Calculated properties

vacant O site at the 180° domain wall lying in the (010) plane of the polar o-phase (Pca2₁) of Hf0.5Zr0.5O2, Pbca-like DW, reversed tetragonal mode, in-register polar layers, c-layered cations, q = +1, O site (CN = 4) at nonpolar parent position (0.25, 0.25, 0.25), A_DW = 53 Å² per defect, DW motion via the through-cation-plane O path by r2SCAN on r2SCAN+rVV10 geometries (remark: not checked against measurements; uncorrected for its images' field, which can attract the wall) → domain-wall step barrier through the defect, easier direction 0.976 eV, E_b (wall step through the defect, harder direction) 1.010 eV, overall barrier to wall passage through the defect, lower-barrier direction 1.028 eV, overall barrier to wall passage through the defect, higher-barrier direction 1.033 eV
anatase TiO2, substitutional iron impurity at the titanium site (Fe_Ti), charge -2, spin 2, about D2d symmetry, nucleus: Ti with 6 O at 1.87 to 2.02 Å, 3.02 Å from the atom with the most spin, mean of 4 alike by DD-PBE0 on HSE06 geometries (remark: not checked against measurements) → C_Q(⁴⁷Ti) 3.44 MHz
gaseous Ta(NH2), name: amidotantalum by binary-encounter-Bethe (BEB) theory on Hartree-Fock orbitals with an ωB97M-V threshold (remark: not checked against measurements; its ionization threshold is unsure; Hartree-Fock's electronic state may differ from DFT's) → total electron impact ionisation cross-section at 50 eV 9.09 Å², total electron impact ionisation cross-section at 70 eV 9.03 Å², total electron impact ionisation cross-section at 100 eV 8.42 Å², total electron impact ionisation cross-section at 200 eV 6.40 Å², total electron impact ionisation cross-section at 500 eV 3.67 Å², total electron impact ionisation cross-section at 1000 eV 2.21 Å²
elementary step CH3CH(ad) → CH3(ad) + CH(ad) on ε-TaN(10-11) terminated by N atoms by rev-vdW-DF2 (remark: this method missed its lab check) → reaction barrier measured from the adsorbed reactant 0.60 eV
gas-phase ligand exchange Rh(Me-amd)(CO)2 + BH3 → RhH(CO)2 + BH2N(C(CH3)(NCH3))(CH3), Me-amd: N,N'-dimethylacetamidinate by transition-state theory with Eckart tunneling on ωB97M-V//ωB97X-D3(BJ) (remark: not checked against measurements; in ωB97M-V at 300 °C it's limited by collisions, so only an upper bound; overstated, as the saddle lies below the reactants; the pair may be trapped as a complex) → log₁₀ of the second-order rate constant (cm³ molecule⁻¹ s⁻¹) in the infinite-pressure limit at 100 °C -9.2, log₁₀ of the second-order rate constant (cm³ molecule⁻¹ s⁻¹) in the infinite-pressure limit at 200 °C -9.2, log₁₀ of the second-order rate constant (cm³ molecule⁻¹ s⁻¹) in the infinite-pressure limit at 300 °C -9.1, log₁₀ of the second-order rate constant (cm³ molecule⁻¹ s⁻¹) in the infinite-pressure limit at 400 °C -9.1
amorphous indium gallium zinc oxide with an atomic ratio of In:Ga:Zn = 2:1:1, O atom (bonded to 3 In and 1 Ga; 3.39 Å from the defect) at interstitial H (charge +1; as a hydroxyl; nearest metals In at 2.6 Å, Ga at 2.6 Å, In at 2.6 Å, Ga at 2.6 Å and In at 2.9 Å) by LAK on r2SCAN geometries (remark: such values missed their lab check; a learned potential made the glass; includes a lasting rearrangement of the glass) → electric quadrupole coupling constant C_Q of the O-17 nucleus 2.11 MHz
diamond cubic Si, sulfur–oxygen complex (S_Si–O_i), charge +1, spin 1/2, about C1 symmetry, nucleus: Si with 4 Si at 2.35 to 2.36 Å, 5.78 Å from the atom with the most spin by PBEsol on HSE06 geometries (remark: the isotropic part lacks core polarization) → A_iso(²⁹Si) -28.0 MHz, axial spin-dipolar term b of the ²⁹Si A-tensor (A∥ = a_iso + 2b) -1.53 MHz
fluorinated α-Al2O3(0001), θ(F) = 15.3 nm⁻², ligand transfer F* + AlCl(CH3)2 → Cl* + AlF(CH3)2, which hands Cl to a top Al atom (originally bonded to 3 O and 3 F), periodic surface cell, 1.37 nm² in area by r2SCAN+rVV10 → Bader atomic charge of the reacting fluorine atom in the transition-state structure -0.93 e, Bader atomic charge of the reacting chlorine atom in the transition-state structure -0.83 e
monoclinic (P21/c) ZrO2 with Ca on 3.12% of the cation sites and compensating vacancies on 1.56% of the O sites, stress-free, one quasi-random Zr31CaO63 cell by HSE06 on r2SCAN+rVV10 geometries (remark: not checked against measurements) → theoretical E_gap (counting any defect levels) 5.19 eV
non-crystalline Ga-Zn oxide of metal composition Ga:Zn = 1:1, O atom (bonded to 2 Ga and 1 Zn; 2.98 Å from the defect) at interstitial H (charge -1; as a hydroxyl; nearest metals Ga at 2.4 Å, Zn at 2.4 Å, Ga at 2.7 Å, Ga at 2.8 Å and Ga at 2.8 Å) by DFT (r2SCAN) (remark: such values missed their lab check; a learned potential made the glass; metals trap two of the electrons, and in HSE06 such forms are almost never as stable as charge +1; includes a lasting rearrangement of the glass) → electric quadrupole coupling constant C_Q of the O-17 nucleus 5.75 MHz, asymmetry η_Q of the quadrupole coupling tensor 0.23
an O vacancy near the interface of amorphous Al2O3 on amorphous In3GaZn2O8, 6.6 Å into the amorphous In3GaZn2O8 from interface 2, total charge 0, reaction: the O vacancy + H2 → 2 H on its cations by r2SCAN+rVV10 (remark: one path at one site in one model; the H2 is bound to the site; an end point may not be fully relaxed; not checked against measurements) → energy of the final state with respect to the neutral site plus free H2 0.53 eV
gaseous Ti(C5Me5)(OMe)2, name: dimethoxo(pentamethylcyclopentadienyl)titanium by binary-encounter-Bethe (BEB) theory on Hartree-Fock orbitals with an ωB97M-V threshold (remark: not checked against measurements; Hartree-Fock's electronic state may differ from DFT's) → total electron impact ionisation cross-section at 8 eV 0.708 Å², total electron impact ionisation cross-section at 10 eV 1.70 Å², total electron impact ionisation cross-section at 12 eV 2.84 Å², total electron impact ionisation cross-section at 15 eV 5.48 Å², total electron impact ionisation cross-section at 20 eV 12.7 Å², total electron impact ionisation cross-section at 30 eV 23.9 Å²